DFT results

Crystal  System  Functional  Remark  Change in enthalpy on reaction, ΔH, at 298 K [eV]
reaction Ru(dmpd)2(g) + 28 O3(g) → Ru(s) + 14 CO2(g) + 11 H2(g) + 28 O2(g)  dmpd: 2,4-dimethylpentadienyl  ωB97M(2) with measured sublimation enthalpies  the same calculation in ωB97M-V missed its lab check  -108.98
the reaction 1/2 [RhCl(CO)2]2(g) → Rh(s) + 1/2 Cl2(g) + 2 CO(g)  -  CCSD(T) with measured sublimation enthalpies  -  1.85
reaction Mo(CH2CHCH2)Cp(CO)2(g) + 16/3 O3(g) → Mo(s) + 8 CO2(g) + 2 CO(g) + 5 H2(g)  -  ωB97M(2) with measured sublimation enthalpies  the same calculation in ωB97M-V missed its lab check  -42.43
formation of solid Ir and gaseous 4 POF3 + 9/2 O2 + 1/2 H2O from gas-phase IrH(PF3)4 + 9/2 O3  -  ωB97M-V with measured sublimation enthalpies  this method missed its lab check  -18.94